Calculated properties

crystal, symmetry, system, functional, remark, ΔEf [eV per atom], experiment
orthorhombic Ni₂Pt₂Ag₅, "Immm, no. 71", -, SevenNet-l3i5 (machine-learned potential), -, 0.10, -
orthorhombic Cu₂SiS₃, "Cmc2₁, no. 36", -, MS2, doubtful: it includes the strain energy of another functional's geometry, -0.40, -
monoclinic Sc₂BiSbTe₆, "Pm, no. 6", "nanosheet, 1L", PET-OMat-S+D3(BJ) (machine-learned potential), -, -0.59, -
rhombohedral Sc₄Cu₂ZnAl, "R-3m, no. 166", -, PET-MAD-S 1.6 (machine-learned potential), -, -0.38, -
monoclinic LaLu₅N₆, "C2/m, no. 12", -, PET-MAD-S 1.6 (machine-learned potential), -, -1.99, -
rhombohedral Nb₃VTe₈, "R-3m, no. 166", -, HSE06+D3(BJ), not the ground state; doubtful: it includes the strain energy of another functional's geometry, -0.45, -
monoclinic ordered Ga₀.₄Al₀.₆P, "Cm, no. 8", -, r2SCAN meta-GGA, -, -0.65, -
triclinic Zn₃CoTe₄O₁₂, "P-1, no. 2", -, DFT (PBEsol), -, -1.11, -
tetragonal Ba₅Ga, "P4/mmm, no. 123", -, DFT-LDA, doubtful: it includes the strain energy of another functional's geometry, 0.04, -
rhombohedral TaNiSi, "R-3m, no. 166", -, DFT (PBEsol), -, -0.23, -
hexagonal Cd₃Y₃PtCu₂, "P-62m, no. 189", -, r2SCAN meta-GGA, -, -0.50, -
chalcopyrite copper indium diselenide, "I-42d, no. 122", -, TM, doubtful: it includes the strain energy of another functional's geometry, -0.35, formation enthalpy = -200 kJ/mol
MgLa4Ru, F-43m, -, DFT (PBEsol), -, -0.19, -
trigonal TaCrGaC, "P-3m1, no. 164", -, r2SCAN meta-GGA, -, -0.28, -
trigonal NbWS₃Se, "P3m1, no. 156", -, BEEF-vdW, -, -0.87, -
trigonal ordered Ga₀.₇₅Al₀.₂₅Se, "P3m1, no. 156", -, rVV10, -, -0.60, -
monoclinic In₂SnGeTe₄, "P2/m, no. 10", -, mBEEF, doubtful: it includes the strain energy of another functional's geometry, -0.19, -
orthorhombic NiTeO₄, "Imma, no. 74", -, DFT (PBEsol), not the ground state, -0.78, -
tetragonal GeSiC, "I-4m2, no. 119", -, DFT (PBEsol), -, 0.33, -
tetragonal Ti₅Se₄, "I4/m, no. 87", -, DFT (PBEsol), -, -1.15, -
orthorhombic Mg₈Sb₃AsN₂, "Amm2, no. 38", -, PET-OMAD-S (machine-learned potential), -, -0.54, -
monoclinic CuAs₇PS₇Br, "P2₁/c, no. 14", -, optB88-vdW, doubtful: it includes the strain energy of another functional's geometry, -0.26, -
orthorhombic FePt₆, "Immm, no. 71", -, MS-PBEl, doubtful: it includes the strain energy of another functional's geometry, -0.13, -
trigonal Ni₉Hf₄Ti₅, "P31m, no. 157", -, r2SCAN meta-GGA, -, -0.40, -
orthorhombic NiPdSn₈, "C222, no. 21", -, DFT (PBEsol), -, -0.23, -
rhombohedral MgPb₃S₄, "R-3m, no. 166", -, DFT-LDA, doubtful: it includes the strain energy of another functional's geometry, -0.90, -
cubic TaW₂Mo, "F-43m, no. 216", -, DFT (PBEsol), -, -0.11, -
tetragonal Sc₄PdGa₃, "P4/mmm, no. 123", -, HSE06 hybrid DFT, doubtful: it includes the strain energy of another functional's geometry, -0.75, -
Pt5Se7Te3, Cm, -, rVV10, -, -0.34, -
bixbyite indium sesquioxide, -, -, vdW-DF2, doubtful: it includes the strain energy of another functional's geometry, -1.70, formation enthalpy = -927.4 kJ/mol (298 K)
TaNb2Mo3, Cmm2, -, SevenNet-l3i5 (machine-learned potential), -, -0.10, -
cubic ScRhCuAl, "F-43m, no. 216", -, HSE06 hybrid DFT, doubtful: it includes the strain energy of another functional's geometry, -0.80, -